W2MoSi6 in Fmmm, neutral Si-on-W antisite, 27-atom cell, from the pure elements
functional: LAK
remark: doubtful: it includes the strain energy of another functional's geometry
ΔEf: 5.4 eV

InAlAsSb in R3m, #160, neutral indium vacancy (V_In), 28-atom host supercell, chemical potentials taken from the elemental phases
functional: DFT (PBE)
ΔEf: 3.2 eV

CdZn4O5 in Cm, #8, neutral oxygen vacancy (V_O) (site 2 of 5), 30-atom host supercell, chemical potentials taken from the elemental phases
functional: MACE-MPA-0 (machine-learned potential)
ΔEf: 3.9 eV

Mo2CuAl5 in P4/mmm, #123, neutral copper vacancy (V_Cu), 32-atom host supercell, chemical potentials taken from the elemental phases
functional: DFT (PBEsol)
remark: doubtful: it includes the strain energy of another functional's geometry
ΔEf: 1.7 eV

CaCN2 in R-3m, #166, neutral copper interstitial (Cu_i), 52-atom host supercell, chemical potentials taken from the elemental phases
functional: SevenNet-l3i5 (machine-learned potential)
ΔEf: 1.9 eV

HfZrS4 in P-3m1, #164, neutral hafnium vacancy (V_Hf), in-plane strain: +1.5% biaxial, plane: (0001), cell size: 24 atoms, μi = μi(pure element)
functional: PBE+D3(BJ)
ΔEf: 7.3 eV

GaAl2N3 in Cmc21, neutral Al-on-Ga antisite, 24-atom cell, from the pure elements
functional: MACE-MPA-0 (machine-learned potential)
ΔEf: -1.9 eV

2H-MoTe2 in P6_3/mmc, #194, neutral tellurium vacancy (V_Te), supercell size: 24 atoms, chemical potential limit: Te-rich
functional: MS2
remark: doubtful: it includes the strain energy of another functional's geometry
ΔEf: 3.0 eV

Cd4S3Se in Pmm2, neutral Cd vacancy (next to 4 S), 32-atom cell, from the pure elements
functional: DFT-LDA
remark: doubtful: it includes the strain energy of another functional's geometry
ΔEf: 4.1 eV

YSc5N6 in P2/m, #10, neutral nitrogen vacancy (V_N) (site 3 of 4), 24-atom host supercell, chemical potentials taken from the elemental phases
functional: DFT (r2SCAN)
ΔEf: 4.1 eV

MgGeO3 in P1, #1, neutral magnesium vacancy (V_Mg) (6-fold site), 30-atom host supercell, chemical potentials taken from the elemental phases
functional: DFT (PBE)
ΔEf: 7.1 eV

Ge5SiN8 in R-3m, #166, neutral germanium vacancy (V_Ge) (4-fold site), 28-atom host supercell, chemical potentials taken from the elemental phases
functional: DFT-LDA
remark: doubtful: it includes the strain energy of another functional's geometry
ΔEf: 8.6 eV

W3Mo5N8 in Pm, neutral Mo vacancy (site 4 of 5), 32-atom cell, from the pure elements
functional: r2SCAN+rVV10
remark: doubtful: it includes the strain energy of another functional's geometry
ΔEf: 0.8 eV

Si4GeC3 in P-43m, #215, neutral carbon vacancy (V_C), 32-atom host supercell, chemical potentials taken from the elemental phases
functional: DFT (PBEsol)
ΔEf: -1.1 eV

ZrSnTe4, neutral tellurium vacancy (V_Te) (next to 1 Sn and 2 Zr) in a sheet, 36-atom host supercell, chemical potentials taken from the elemental phases
functional: r2SCAN+D3(BJ)
remark: doubtful: it includes the strain energy of another functional's geometry
ΔEf: 0.7 eV

LaRu2Al2B in P4/mmm, neutral B vacancy, 24-atom cell, from the pure elements
functional: DFT (r2SCAN)
ΔEf: 1.9 eV

SnSi5C6 in P3m1, #156, neutral carbon vacancy (V_C) (site 1 of 6), 48-atom host supercell, chemical potentials taken from the elemental phases
functional: MACE-MPA-0 (machine-learned potential)
ΔEf: 3.3 eV

SiO2 in P1, #1, neutral oxygen vacancy (V_O) (site 3 of 8), supercell size: 24 atoms, chemical potential limit: O-rich
functional: SevenNet-0 (machine-learned potential)
ΔEf: 5.8 eV

NbWS4 in P-6m2, #187, neutral sulfur vacancy (V_S) (next to 3 Nb), 24-atom host supercell, chemical potentials taken from the elemental phases
functional: PBE+D3(BJ)
ΔEf: 2.8 eV

H2CdO2 in P-3m1, #164, neutral cadmium vacancy (V_Cd), 45-atom supercell, -1.6% in-plane biaxial strain, (0001)-oriented in the ordered crystal's frame, pure-element reservoirs
functional: PBE+D3(BJ)
ΔEf: 4.4 eV

In2PSb in P-4m2, neutral P vacancy, 32-atom cell, from the pure elements
functional: MACE-MPA-0+D3(BJ) (machine-learned potential)
ΔEf: 1.2 eV

SiGe in Ama2, #40, neutral germanium vacancy (V_Ge) (next to 3 Ge and 1 Si), supercell size: 32 atoms, chemical potential limit: Ge-rich
functional: DFT (PBEsol)
remark: doubtful
ΔEf: 2.4 eV

Ga5AlAs6 in P3m1, #156, neutral gallium vacancy (V_Ga) (site 1 of 5), 48-atom host supercell, chemical potentials taken from the elemental phases
functional: DFT (PBEsol)
ΔEf: 3.1 eV

cubic Laves phase TiCo2, neutral titanium vacancy (V_Ti), supercell size: 24 atoms, chemical potential limit: Co-rich
functional: DFT (PBE)
remark: doubtful: it includes the strain energy of another functional's geometry
ΔEf: 1.8 eV